KCo2In9 [P6/mmm, #191]
functional: DFT-r2SCAN
C11: 104 GPa
C12: 39.4 GPa
C13: 25.2 GPa
C33: 89.0 GPa
C44: 36.6 GPa

SmCo4B4 [P42/n, #86]
functional: DFT-r2SCAN
C11: 337 GPa
C12: 132 GPa
C13: 113 GPa
C33: 488 GPa
C44: 111 GPa
C66: 122 GPa

Mg2ZnS3 [Cc, #9]
functional: DFT-r2SCAN
C46: -10.5 GPa

YSc2ZnO [P4/mmm, #123]
functional: DFT-r2SCAN
C11: 193 GPa
C12: 62.5 GPa
C13: 42.3 GPa
C33: 213 GPa
C44: 65.1 GPa
C66: 83.9 GPa

La2Co2Zn3 [C2/m, #12]
functional: DFT-r2SCAN
C11: 89.1 GPa
C12: 32.8 GPa
C13: 59.1 GPa
C22: 122 GPa
C23: 42.6 GPa
C33: 126 GPa

HfNbSi [P4/nmm, #129]
functional: DFT-r2SCAN
C11: 203 GPa
C12: 200 GPa
C13: 82.5 GPa
C33: 358 GPa
C44: 98.5 GPa
C66: 155 GPa

NbSb2 [C2/m]
functional: DFT-r2SCAN
C44: 100 GPa
C55: 71.7 GPa
C66: 65.3 GPa
C15: 5.8 GPa
C25: 13.7 GPa
C35: -10.0 GPa

C12H12CuN12 [C2/c]
functional: r2SCAN+rVV10
C11: 37.7 GPa
C12: 14.3 GPa
C13: 16.2 GPa
C22: 19.8 GPa
C23: 11.5 GPa
C33: 29.7 GPa

La2TaIr4Si3 [P-4m2]
functional: DFT-r2SCAN
C11: 234 GPa
C12: 162 GPa
C13: 138 GPa
C33: 232 GPa
C44: 74.0 GPa
C66: 82.2 GPa

Mg4NiPt3 [I4/mmm, #139]
functional: DFT-r2SCAN
remark: elastically unstable
C11: 219 GPa
C12: 39.2 GPa
C13: 103 GPa
C33: 187 GPa
C44: 80.4 GPa
C66: -38.5 GPa

Mg2Pt2Zn3 [C2/m]
functional: DFT-r2SCAN
C44: 86.9 GPa
C55: 54.1 GPa
C66: 69.2 GPa
C15: -10.7 GPa
C25: -15.0 GPa
C35: 25.9 GPa

(NO2)BF4 [P21/c]
functional: r2SCAN+rVV10
C46: -2.5 GPa

Sr6TeSe2S3 [C2/m, #12]
functional: r2SCAN+rVV10
C46: -5.8 GPa

LiYW2O8 [P2/c]
functional: DFT-r2SCAN
C44: 26.5 GPa
C55: 40.3 GPa
C66: 56.6 GPa
C15: -6.5 GPa
C25: 32.5 GPa
C35: -0.8 GPa

Ca4Rh [I41/amd, #141]
functional: DFT-r2SCAN
C11: 55.3 GPa
C12: 14.4 GPa
C13: 17.4 GPa
C33: 35.3 GPa
C44: 16.7 GPa
C66: 15.4 GPa

TlFe2Br8 [C2/m]
functional: r2SCAN+U+rVV10
C46: -1.3 GPa

PdSnSe2 [Pmn21, #31]
functional: DFT-r2SCAN
C44: 50.8 GPa
C55: 32.5 GPa
C66: 26.1 GPa

Ni3Ge4 [C2/m, #12]
functional: DFT-r2SCAN
C46: 11.9 GPa

Zr3Mn2Pd [P4/mmm, #123]
functional: DFT-r2SCAN
C11: 154 GPa
C12: 54.6 GPa
C13: 86.8 GPa
C33: 104 GPa
C44: 59.7 GPa
C66: 37.6 GPa

Mn3FeB4 [Pm, #6]
functional: DFT-r2SCAN
C11: 483 GPa
C12: 121 GPa
C13: 90.0 GPa
C22: 540 GPa
C23: 161 GPa
C33: 367 GPa

Mg3HfZr3 [P63/m]
functional: DFT-r2SCAN
C11: 129 GPa
C12: 52.8 GPa
C13: 36.8 GPa
C33: 143 GPa
C44: 37.0 GPa

AsP2 [C2/m]
functional: r2SCAN+rVV10
C11: 38.6 GPa
C12: 7.2 GPa
C13: 19.9 GPa
C22: 152 GPa
C23: 9.8 GPa
C33: 36.3 GPa

LaYGa2 [Amm2, #38]
functional: DFT-r2SCAN
C11: 110 GPa
C12: 37.3 GPa
C13: 33.4 GPa
C22: 102 GPa
C23: 39.0 GPa
C33: 90.9 GPa

Fe4Ir [I4/m, #87]
functional: DFT-r2SCAN
C16: 23.5 GPa